When TlNi₂Se₂ [No. 139] is calculated with r2SCAN, the first-neighbor distance r(Ni–Se) is 2.38 Å and the first-neighbor distance r(Tl–Se) is 3.41 Å.